{"compound": "Bi0.5La0.5AlO3/LaLu0.25Al0.75O3 heterostructure, (001) orientation, at the in-plane lattice constant of LaLu0.25Al0.75O3", "method": "a dielectric-dependent hybrid with spin–orbit coupling", "theoretical E_g(Bi0.5La0.5AlO3) [eV]": 4.585, "theoretical E_g(LaLu0.25Al0.75O3) [eV]": 5.942}